Task: estimate the r2SCAN+rVV10 result for the reaction P=O + NH3 → P(NH2)-OH of one molecule with one P=O bond in phosphosilicate glass with one P to eight Si (modelled as Si32P4O74) (at one 1.46 Å bond picked as typical, with the attacked P bonded to O at 1.46, O at 1.55, O at 1.57 and O at 1.58 Å, and the double bond's O to 1 P, with the molecule beside it, before it reacts) (remark: the glass is a bond-switching model; other bonds change too).
Answer: distance from the attacked P to the double bond's O 1.46 Å, distance from the attacked P to the molecule's N 3.52 Å, distance from the molecule's N to the transferred H 1.02 Å and distance from the double bond's O to the transferred H 3.58 Å

Task: estimate the r2SCAN+rVV10 result for the reaction P=O + NH3 → P(NH2)-OH of one molecule with one P=O bond in Si28B6P4O75 glass (a borophosphosilicate with Si, B and P in the atomic proportions 14:3:2) (at one 1.45 Å bond picked as typical, with the attacked P bonded to O at 1.45, O at 1.56, O at 1.56 and O at 1.58 Å, and the double bond's O to 1 P, with the molecule beside it, before it reacts) (remark: the glass is a bond-switching model; other bonds change too).
Answer: distance from the attacked P to the double bond's O 1.46 Å, distance from the attacked P to the molecule's N 3.27 Å, distance from the molecule's N to the transferred H 1.02 Å and distance from the double bond's O to the transferred H 2.71 Å